crystal & space group & system & method & mean atomic volume [Å³/atom] \\
\hline
tetragonal strontium lanthanum nitride SrLaN & P4/nmm, no. 129 & - & optB88-vdW & 29.3 \\
HfPd7 & Fm-3m & - & PET-OMat-S (machine-learned potential) & 15.7 \\
trigonal SrTlO$_{6}$I & P312, no. 149 & - & DFT (PBEsol) & 15.3 \\
tetragonal intermetallic Cr$_{2}$Mn$_{3}$Al & P4/mmm, no. 123 & -0.75% isotropic strain within the (100) plane & r2SCAN meta-GGA & 11.1 \\
orthorhombic zirconium silver antimonide ZrAgSb & Pnma, no. 62 & - & r2SCAN meta-GGA & 21.3 \\
KMgAsO4 & I-4 & - & SevenNet-0 (machine-learned potential) & 18.3 \\
tetragonal lithium barium copper oxide LiBa$_{2}$CuO$_{4}$ & P4/mmm, no. 123 & - & DFT (PBEsol) & 14.9 \\
Hf4InGa & Cmmm & +2.4% uniaxial strain along [010] & PET-OMat-S (machine-learned potential) & 21.3 \\